Within scalar-relativistic r²SCAN, an isolated pair of neutral Ga and Tl atoms (lowest electronic state found, positive if the Tl end is positive) is found to have a net electric dipole at a pair distance of 1.4 Å of 0.34 D, a net electric dipole at a pair distance of 1.5 Å of 0.41 D, a net electric dipole at a pair distance of 1.6 Å of 0.44 D, a net electric dipole at a pair distance of 1.8 Å of 0.48 D, a net electric dipole at a pair distance of 2 Å of 0.51 D and a net electric dipole at a pair distance of 2.2 Å of 0.56 D. gaseous ZrCl3(OMe) (name: trichloro(methoxo)zirconium) was studied in ωB97M-V without VV10//ωB97X-D3(BJ), where its permanent electric dipole moment equals 3.47 D.